DFT results

## substitutional F at the O site in low-density amorphous InGaZnO$_{4}$ (ρ = 5.24 g/cm³), fluorine incorporated as fluoride, bridging gallium (1.88 Å) and zinc (2.05 Å), defect charge +1
r2SCAN results
remark: a learned potential made the glass
highest harmonic LVM wavenumber of the defect in a rigid host: 433 cm⁻¹
net atomic charge of that F from Bader analysis: -0.78 e

## Cl on O's site in amorphous In-Ga-Zn oxide (In:Ga:Zn = 4:1:1), charge +1, as a chloride ion, with Cl bonded to Zn at 2.42 Å, In at 2.53 Å, In at 2.64 Å, In at 2.85 Å
r2SCAN results
remark: a learned potential made the glass
highest harmonic LVM wavenumber of the defect in a rigid host: 280 cm⁻¹
net atomic charge of that Cl from Bader analysis: -0.65 e

## one extra H2O molecule (intact or dissociated into two OH groups) in amorphous In-Ga-Zn-O (In:Ga:Zn = 1:1:2), charge 0, as two hydroxyls, with O bonded to Ga at 1.87 Å, Zn at 2.03 Å, and O bonded to Zn at 2.04 Å, Zn at 2.19 Å, In at 2.19 Å
r2SCAN results
remark: a learned potential made the glass
highest harmonic LVM wavenumber of the defect in a rigid host: 3412 cm⁻¹
mean QTAIM charge of those O atoms: -1.29 e

## interstitial O in non-crystalline In-Zn oxide of metal ratio In:Zn = 2:1, charge -2, as an oxide ion, with O bonded to Zn at 1.98 Å, Zn at 2.01 Å, In at 2.11 Å, In at 2.63 Å
r2SCAN results
remark: a learned potential made the glass
highest harmonic LVM wavenumber of the defect in a rigid host: 511 cm⁻¹
net atomic charge of that O from Bader analysis: -1.26 e

## N-for-O substitution in amorphous Ga-Zn oxide with 1 Ga to every 1 Zn, charge -1, as a nitride ion, with N bonded to Ga at 1.83 Å, Ga at 1.85 Å, Zn at 1.90 Å, Zn at 2.23 Å
r2SCAN results
remark: a learned potential made the glass
highest harmonic LVM wavenumber of the defect in a rigid host: 803 cm⁻¹
net atomic charge of that N from Bader analysis: -1.62 e

## interstitial O in non-crystalline In-Zn oxide of metal ratio In:Zn = 1:2, charge -2, as an oxide ion, with O bonded to Zn at 1.88 Å, Zn at 2.12 Å, In at 2.16 Å, In at 2.45 Å
r2SCAN results
remark: a learned potential made the glass
highest harmonic LVM wavenumber of the defect in a rigid host: 571 cm⁻¹
net atomic charge of that O from Bader analysis: -1.27 e

## interstitial oxygen in amorphous indium gallium zinc oxide (In:Ga:Zn = 1:4:1), charge -2, as an oxide ion, with O bonded to Ga at 1.86 Å, Ga at 1.91 Å, In at 2.40 Å
r2SCAN results
remark: a learned potential made the glass
highest harmonic LVM wavenumber of the defect in a rigid host: 651 cm⁻¹
net atomic charge of that O from Bader analysis: -1.32 e

## interstitial F in non-crystalline Ga-Zn oxide of metal ratio Ga:Zn = 1:5, charge state -1, F⁻ ion bound to Zn (1.93 Å) and Zn (1.99 Å)
r2SCAN results
remark: a learned potential made the glass
highest harmonic LVM wavenumber of the defect in a rigid host: 468 cm⁻¹
net atomic charge of that F from Bader analysis: -0.80 e

## one extra H2O molecule (intact or dissociated into two OH groups) in amorphous In-Ga-Zn-O (In:Ga:Zn = 1:3:6), charge 0, as two hydroxyls, with O bonded to Zn at 1.93 Å, Zn at 1.93 Å, and O bonded to Ga at 1.86 Å, Zn at 1.92 Å
r2SCAN results
remark: a learned potential made the glass
highest harmonic LVM wavenumber of the defect in a rigid host: 3524 cm⁻¹
mean QTAIM charge of those O atoms: -1.29 e

## substitutional F at the O site in a-InGaZnO with In:Ga:Zn = 1:3:2, charge: +1, species: fluoride, F neighbors: Ga 1.99 Å, Ga 2.04 Å, Ga 2.12 Å
r2SCAN results
remark: a learned potential made the glass
highest harmonic LVM wavenumber of the defect in a rigid host: 357 cm⁻¹
net atomic charge of that F from Bader analysis: -0.80 e

## interstitial Cl in non-crystalline In-Ga oxide of metal ratio In:Ga = 3:1, charge -1, as a chloride ion, with Cl bonded to In at 2.56 Å, In at 2.63 Å
r2SCAN results
remark: a learned potential made the glass
highest harmonic LVM wavenumber of the defect in a rigid host: 273 cm⁻¹
net atomic charge of that Cl from Bader analysis: -0.68 e

## Cl-for-O substitution in amorphous In-Ga oxide with 1 In to every 2 Ga, charge +1, as a chloride ion, with Cl bonded to Ga at 2.19 Å, Ga at 2.34 Å
r2SCAN results
remark: a learned potential made the glass
highest harmonic LVM wavenumber of the defect in a rigid host: 377 cm⁻¹
net atomic charge of that Cl from Bader analysis: -0.63 e